Simulation summary

A surface Hf atom (bonded to 4 O and 2 F, and to N of the adsorbate; 0.9 Å below the adsorbate-free surface's top heavy atom) beside intact adsorbed SiMe2(NMe2)2 on F-terminated monoclinic HfO2(001) (7.6 bridging F/nm²) (areal coverage of 0.95 per square nanometer) was studied in HSE06 ΔSCF on r2SCAN+rVV10 geometries (remark: its lab check passed, but had no case like this; one of several forms of this termination; the surface is metastable, as it has a lower form; less sure for a transition metal in a compound), where its XPS chemical shift of Hf 4f7/2 from the substrate component equals 0.12 eV.